Simulation summary

PBE+rVV10L gives zinc-blende SiGe in F-43m, no. 216 (ε_biax = +1.2% in the (110) plane) a lowest ω_opt(Γ) (< 0 if imaginary) of 390.7 cm⁻¹.
PBEsol predicts that Al3GaN4 in Pm-3m, no. 221 (under 4 GPa pressure) has a lowest ω_opt(Γ) (< 0 if imaginary) of 228.6 cm⁻¹.
PBEsol gives ScTaO4 in P-1, no. 2 (+1% [100] uniaxial strain) a lowest ω_opt(Γ) (< 0 if imaginary) of 122.7 cm⁻¹, a one-third of the trace of the high-frequency dielectric tensor of 5.462 and a directionally averaged long-wavelength refractive index of 2.337.
PET-MAD-S 1.6 (machine-learned potential) predicts that TiTaC2 in Pmmn, no. 59 (sheared by +3% between the [001] and [100] axes) has a lowest ω_opt(Γ) (< 0 if imaginary) of 103.3 cm⁻¹.